First-principles data

Crystal  Symmetry  System  Theory  Quantum efficiency η at λ = 940 nm [%]  Bandwidth-efficiency product [GHz]
Ag2In2TeS3  C2  wavelength: 940, thickness: 600, diameter: 5, bias: 1.2, gap: G0W0, bands: hse06  a photodiode's simulation (drift-diffusion, with G0W0's gap, HSE06's carriers and r2SCAN+rVV10's spectrum)  0.00  0.00